{"formula": "Y6ScInN8", "sg": "C2/m", "case": "+4.5% uniaxial strain along [100], other dimensions held", "xc": "r2SCAN", "mean nearest-neighbour (NN) spacing [Å]": 2.422, "shortest Y–X distance (X in the first shell) [Å]": 2.406, "maximum distance from Y to its first-shell neighbors [Å]": 2.494}
{"formula": "Al3GaSc2N6", "sg": "Cm, #8", "case": "uniaxially strained by -1% along [100]", "xc": "PBEsol", "orientationally averaged effective hole mass (harmonic average) [m_0]": 0.609, "strain energy Es [meV/atom]": 0.917, "uniaxial stress (+ tensile, − compressive) [GPa]": -3.010}
{"formula": "MnK2PI", "sg": "Ima2, #46", "case": "FM ordering", "xc": "PBEsol+U", "maximum local spin moment [μ_B]": 4.493}
{"formula": "RuScGe", "sg": "P-62m, #189", "case": "(0001) biaxial strain, ε = -1.2%", "xc": "LAK", "V/N [Å3/atom]": 16.5}
{"formula": "RbCuScN2", "sg": "P-4m2", "xc": "PBE", "volumetric mass density [g/cm3]": 3.883, "mean nearest-neighbour (NN) spacing [Å]": 2.289, "cell parameter a [Å]": 3.855, "c-axis length [Å]": 6.387, "⟨d⟩ from the Sc site to its 4 NNs [Å]": 2.100}
{"formula": "Cr2NiMnO6", "sg": "R3, #146", "xc": "r2SCAN", "maximum local spin moment [μ_B]": 3.270}
{"formula": "GeSe", "case": "atomically thin sheet, +1.5% uniaxial strain along the shortest lattice vector", "xc": "revTPSS", "EA [eV]": 3.41}
{"formula": "LiSbS2", "sg": "R-3m", "xc": "PET-MAD-S 1.6 (machine-learned potential)", "formation energy per atom [eV atom⁻¹]": -0.76}